First-principles data

La$_3$Ti$_2$N$_3$O$_4$ (I$\bar{4}$m2) was studied in PBEsol, where its electron effective mass m* equals 0.43 mₑ. Within PBE+D3(BJ), GaAlP2 (R3m) (+3% biaxial strain in the (11-20) plane) is found to have an electron effective mass m* of 0.12 mₑ.